Calculated properties

Mg4MnSe4Te (space group I-4) was studied in r²SCAN, where its calculated VBM–CBM gap equals 2.62 eV.

Within PBEsol, KGdO2 (space group R-3m) is found to have a calculated VBM–CBM gap of 3.11 eV.

Within MS-PBEl, Al5 Co1 (space group P-3m1, No. 164) is found to have a volume of 15.0 Å³/atom.

Within r²SCAN, Ir3 Nb1 V2 (space group P4/mmm, No. 123) is found to have an E_f of -0.57 eV atom⁻¹.

Ag1 Al1 Si1 Te4 (space group I-4, No. 82) (+0.8% strain applied along the [001] axis) was studied in PET-OMAD-S (machine-learned potential), where its volume equals 29.6 Å³/atom.

Ba2 Fe1 O6 Ta1 (space group P4/mmm, No. 123) ((001) in-plane biaxial strain of +1.6%, no out-of-plane cell relaxation) was studied in HSE12s (remark: not the ground state), where its net magnetization equals 0.50 μB/atom.

Within PBEsol, C10H10O4Te2 (space group P-1, No. 2) (remark: doubtful: it includes the strain energy of another functional's geometry) is found to have an E_f of -0.27 eV atom⁻¹.

Within HSE06, Br1 Cl2 I1 Ni1 Rb2 (space group Amm2, No. 38) is found to have an effective mass of electrons of 1.08 m_0.